Calculated properties

Ca₈CdPd₃ [P422]
functional: HSE06
electronic density of states near the Fermi level (within about 0.4 eV): 0.561 states/eV per atom

Ir₂InGe [P4/mmm]
functional: r²SCAN
electronic density of states near the Fermi level (within about 0.2 eV): 0.248 states/eV per atom
⟨vF⟩: 7.941 10⁵ m/s

HgBiSbF₈ [Cm]
functional: LDA
electron effective mass: 1.51 mₑ

VSbO₅ [P4/nmm]
functional: MN12-SX
computed min. direct gap: 4.140 eV